First-principles data

We ran r2SCAN+rVV10 on amorphous Si₀.₃₆₃₆N₀.₃₇₆₆H₀.₂₅₉₇ (ρ = 2.3 g/cm³) (remark: a learned potential made the glass; this method failed its lab check; its conductivities tend to be low) and found that its Allen-Feldman thermal conductivity at 300 K is 0.840 W/(m K) and its thermal diffusivity at 300 K is 0.463 mm²/s.
We ran r2SCAN on amorphous Si₀.₅₁Mg₀.₂B₀.₁₉Al₀.₁O₀.₆₉N₀.₆₄ (remark: a learned potential made the glass) and found that its static dielectric constant is 8.640.